Computed values

## BiSbZr$_{6}$ in Pm$\bar{3}$, #200, neutral Bi antisite on the Sb site, periodic cell with 32 atoms
GGA-PBEsol results
near-Fermi-level density of states (DOS, window half-width ≈ 0.4 eV): 1.306 states/eV per atom